Computed values

1. SiO₂ on the polar planes of SiC (4H polytype, model 4), C atom (bonded to 2 H at 1.09 to 1.10 Å and 2 C at 1.61 Å; bonded to the added H; 0.5 Å into the 4H-SiC from the interface at the Si face (0001) of 4H-SiC) at a regular C-C bond with added 2 H (charge 0; 0.6 Å into the 4H-SiC from the interface at the Si face (0001) of 4H-SiC) in a stack: r²SCAN ΔSCF on HSE06 geometries (remark: atoms' shifts narrowly missed their lab check; one small model of the interface; the named bond stays whole, and another breaks) core-level C 1s binding-energy shift (relative to the mean line inside the 4H-SiC without the defect) 2.34 eV
2. SiF₃-N(SiH₃)₂ + H₃O⁺ acid hydrolysis reaction in water (Si–N cleavage, silicon nitride cluster model), 2 additional explicit water molecules, 1 M etchant, associative mechanism: DLPNO-CCSD(T)/CBS//B3LYP-D4 plus ωB97M-V/SMD solvation (remark: this method missed its lab check; the change with temperature is unreliable; ωB97M-V's Si-N barriers are far below those from measured etch rates) log10 of the Eyring rate per bond in s⁻¹ (80 °C, 1 mol/L of etchant) -1.1, log10 of the Eyring rate per bond in s⁻¹ (160 °C, 1 mol/L of etchant) -0.4
3. the gas-phase protolysis Ga(C2H5)3 + PH3 → Ga(C2H5)2(PH2) + C2H6: ωB97X-D3(BJ) reaction entropy at 298 K and 1 bar 3.0 J/(mol K), zero-point contribution to the reaction enthalpy 10.5 kJ/mol
4. H_i in a-In-Ti-O (In:Ti = 5:1), realization no. 5 of the 155-atom cell, electron chemical potential at the CBM, atomic reference ½H₂: HISS (remark: a learned potential made the glass; the activation energy is too high, to judge by measurements on In-Ga-Zn oxides) lowest formation energy plus long-range migration barrier (charge +1) 0.66 eV
5. a-InGaZnO (In:Ga:Zn = 2:3:1), Zn atom (bonded to 4 O; 2.63 Å from the defect) at interstitial H (charge +1; as a hydroxyl; nearest metals Ga at 2.6 Å, Zn at 2.6 Å, In at 2.7 Å, In at 2.7 Å and In at 2.7 Å): HSE06 on r²SCAN geometries (remark: such values missed their lab check; a learned potential made the glass; the structure isn't a minimum in HSE06; includes a lasting rearrangement of the glass; the sign means little, as η is near 1) quadrupole coupling C_Q of ⁶⁷Zn -35.1 MHz
6. aqueous [Hf(C2H4NO2)(OH)(H2O)4]²⁺, pentagonal bipyramidal, singlet, ligand bound by 1 O on N and 1 carbonyl O, protonated at amide N; ligand, in any protonation state: acetohydroxamate: B3LYP-D4/C-PCM with no outer waters O-H bond length of the most positive H 0.972 Å, zero-point energy 468.1 kJ/mol, coordination number of Hf 7
7. diamond (C), Co substitutional, charge -2, spin 3/2, about Td symmetry, nucleus: C with 4 C at 1.49 to 1.56 Å, 2.56 Å from the atom with the most spin, mean of 12 alike: r²SCAN on HSE06 geometries (remark: in a test radical the isotropic part was over 25% off the all-electron value) isotropic ¹³C hyperfine coupling a -0.06 MHz, axial ¹³C hyperfine coupling b (A∥ = a + 2b) 0.79 MHz
8. amorphous gallium zinc oxide with an atomic Ga:Zn ratio of 1:5, O atom (neighbours Zn at 1.82 Å (which has 3 O), Zn at 1.98 Å (4 O), Zn at 2.03 Å (4 O), Zn at 2.03 Å (4 O); 3.03 Å from the defect) at an O vacancy (charge +2; the missing O was bonded to 5 Zn; nearest metals Zn at 2.3 Å, Zn at 2.3 Å, Zn at 2.4 Å, Zn at 2.6 Å and Zn at 2.7 Å): LAK on r²SCAN geometries (remark: such values missed their lab check; a learned potential made the glass; includes a lasting rearrangement of the glass) quadrupole coupling C_Q of ¹⁷O 3.04 MHz, field-gradient asymmetry η 0.21
9. surface reaction Ru(acac)2(CO)₂* -> Ru(acac)(CO)₂* + acac* on the (101̄5) surface of Ru precovered with 8.9 H per nm², 1.69 nm² cell, acac: acetylacetonate: harmonic transition-state theory on optB88-vdW//rev-vdW-DF2 (remark: the same calculation in rev-vdW-DF2 missed its lab check on clean surfaces' barriers; the barrier may be too high, as the path starts above the reactants' lowest state; DFT didn't follow the whole path; may be too fast, as any rise to the separated fragments isn't counted) log10 of the forward rate constant in s⁻¹ (200 °C) 6.2, log10 of the forward rate constant in s⁻¹ (300 °C) 7.3, log10 of the forward rate constant in s⁻¹ (400 °C) 8.1
10. monoclinic ZrO₂, pair made of La incorporated on the Zr sublattice and Ti incorporated on the Zr sublattice, charge -2, spin 1/2, about C1 symmetry, nucleus: La with 7 O at 2.27 to 2.48 Å, part of the defect, 3.8 Å from the atom with the most spin: PBEsol on HSE06 geometries net spin on the atom (in its Voronoi cell) 0.003 electrons
11. tetragonal BaTiO₃ (P4mm, #99), Mn incorporated on the Ba sublattice: DFT (r2SCAN) (remark: the perfect host is probably unstable at 0 K) Bader charge of the Mn atom (defect charge +2) 1.82 e, Bader charge of the Mn atom (defect charge +1) 1.71 e
12. amorphous gallium zinc oxide with an atomic Ga:Zn ratio of 1:2, Zn atom (bonded to 5 O; 3.99 Å from the defect) at an O vacancy (charge 0; the missing O was bonded to 1 Ga and 3 Zn; nearest metals Zn at 1.4 Å, Ga at 1.7 Å, Zn at 1.9 Å, Zn at 2.4 Å and Zn at 3.4 Å): DFT (r2SCAN) (remark: not checked against measurements; a learned potential made the glass; with the core hole its sign may differ) initial-state Zn 1s binding-energy shift (relative to its element's mean in the defect-free film) -0.32 eV, initial-state Zn 1s binding-energy shift (relative to the same atom without the defect) 0.16 eV